First-principles data

monoclinic zirconia, Zr vacancy (V_Zr), charge -1, spin 1/2, about C1 symmetry, nucleus: Zr with 7 O at 2.03 to 2.29 Å, 3.13 Å from the atom with the most spin / HSE06 (remark: the state is in doubt; the isotropic part is numerically unsure by about 3 MHz; the isotropic part lacks core polarization) / isotropic hyperfine parameter a for zirconium-91 3.38 MHz
monoclinic HZO (No. 7), oxygen–zirconium divacancy (V_O–V_Zr), polar orthorhombic phase, Hf and Zr in alternate (001) planes, charge -1, spin 1/2, on the O site with 1 Hf and 2 Zr at a mean 2.11 Å, about C1 symmetry, nucleus: Zr with 8 O at 2.04 to 2.73 Å, 2.73 Å from the atom with the most spin / HSE06 (remark: this charge is never the stable one; the isotropic part is numerically unsure by about 3 MHz; the isotropic part lacks core polarization) / isotropic hyperfine parameter a for zirconium-91 4.76 MHz